DFT results

Formula; Method; Remark; Result
Ru(0001) on PbWO4(101) (scheelite structure); r2SCAN+rVV10; this method failed a lab check: a work of adhesion's change between two substrates; "ideal work of separation 1.01 J/m2; min(W_sep, 2γ_metal) 1.01 J/m2; contact angle θ 134 degrees"
SiGe₃/a-Hf₀.₆Zr₀.₄O₂ interface; r2SCAN with hybrid band edges; "a learned potential made the glass; this method failed its lab check"; "electron tunneling barrier 2.026 eV; hole tunneling barrier 2.954 eV"
niobium pentoxide (111) (B-type pentoxide structure) covered by niobium(110); r2SCAN+rVV10; this method failed its lab check; "ideal work of separation 2.58 J/m2; min(W_sep, 2γ_metal) 2.58 J/m2; contact angle θ 88 degrees"
PuBr3-type dysprosium chloride (021) on top of cubic ceria(111); r2SCAN+rVV10 with HSE06 band edges; 4f levels left out; "ΔEv (film relative to the substrate) 0.05 eV; ΔEc (film relative to the substrate) 1.36 eV"